Computed values

r2SCAN run on TaHf₂C₃ in #139 finished: (ρλ)_c = 12.71 10⁻¹⁶ Ω m²
PBEsol run on ordered Hf₀.₇₅Ti₀.₂₅RhAs in #215 finished: softest optical mode frequency at q = 0 (negative if unstable) = 113.0 cm⁻¹